DFT-PBEsol predicts that MnFePtNi9 (space group P4mm, #99) (-0.8% biaxial strain in the (110) plane) has a volume of 10.9 Å³/atom.